Computed values

- monoclinic SrLaO₂(O₂) (space group Cm): DFT (r2SCAN) shear modulus of elasticity 27 GPa, E 71 GPa
- orthorhombic Fe₃Pd₅ (space group Cmmm): DFT (r2SCAN) shear modulus of elasticity 66 GPa, E 176 GPa